Calculated properties

the gas-phase dissociation Hf(tBu)Cl3⁻ → Hf(tBu)Cl2⁻ + Cl | ωB97M-V//ωB97X-D3(BJ) (remark: not checked against measurements) | 0 K dissociation energy 5.25 eV
amorphous phase of In-Ga-Zn-O with 1:4:1 cation stoichiometry, O atom (bonded to 3 Ga; 3.59 Å from the defect) at interstitial H (charge -1; as H on metal; nearest metals Ga at 1.6 Å, Ga at 2.2 Å, Ga at 3.2 Å, Ga at 3.3 Å and In at 3.4 Å) | LAK on r²SCAN geometries (remark: such values missed their lab check; a learned potential made the glass; usually not the lowest form at this charge; includes a lasting rearrangement of the glass) | NQCC C_Q for ¹⁷O 4.08 MHz
the aqueous conversion of [Pb(C2H4NO2)(H2O)3]⁺ (roughly square pyramidal, singlet, ligand bound by 1 amine N and 1 carboxyl O) to [Pb(C2H4NO2)(H2O)2]⁺ (seesaw, singlet, ligand bound by 1 amine N and 1 carboxyl O), balanced by liquid water; ligand, in any protonation state: glycinate | LC-ωPBE-D3(BJ)/SMD//B3LYP-D4 with no outer waters (remark: not checked against measurements) | change in standard Gibbs free energy at 25 °C -10.1 kJ mol⁻¹
single gas-phase pair of neutral B and Zn atoms, pair energy minus the sum of the isolated-atom energies, lowest state found | scalar-relativistic PBE0 (remark: not checked against measurements) | energy relative to the separated atoms at R = 0.35 Å 852.0 eV | energy relative to the separated atoms at R = 0.4 Å 615.8 eV | energy relative to the separated atoms at R = 0.45 Å 451.9 eV | energy relative to the separated atoms at R = 0.5 Å 332.3 eV | energy relative to the separated atoms at R = 0.6 Å 180.2 eV | energy relative to the separated atoms at R = 0.7 Å 102.5 eV
reaction C2H2* → 2 CH* on Ni-terminated δ-Ni2Si(100) (axes b < a < c) | r²SCAN+rVV10//rev-vdW-DF2 (remark: not checked against measurements) | reaction energy at infinite separation of the adsorbed species 0.68 eV
substitutional defect Sc_W in an unsupported 2H-WS$_{2}$ sheet one monolayer thick | rev-vdW-DF2 (remark: not checked against measurements) | E^f[D^0] with hcp Sc and bcc W as reservoirs 0.19 eV
monoclinic (P21/c) ZrO2 with Ge on 6.25% of the cation sites, clamped to the polar phase's (001) plane at -3% biaxial strain, in its own lowest orientation, one quasi-random Zr30Ge2O64 cell | HSE06 on r²SCAN+rVV10 geometries (remark: not checked against measurements) | theoretical band-gap energy (counting any defect levels) 5.01 eV
amorphous phase of In-Ga-Zn-O with 1:1:2 cation stoichiometry, Zn atom (bonded to 4 O; to 5 O without the defect; 3.25 Å from the defect) at interstitial H (charge -1; as H on metal; nearest metals Ga at 1.7 Å, In at 1.9 Å, Zn at 2.7 Å, In at 3.1 Å and Zn at 3.2 Å) | DFT (r2SCAN) (remark: not checked against measurements; a learned potential made the glass; usually not the lowest form at this charge; without the cell's charged background, about 0.2 eV higher per unit of positive charge; with the core hole its sign may differ) | initial-state chemical shift of the Zn 1s binding energy from its mean in the defect-free film 0.16 eV | defect-induced initial-state shift in the Zn 1s binding energy of the same atom 0.34 eV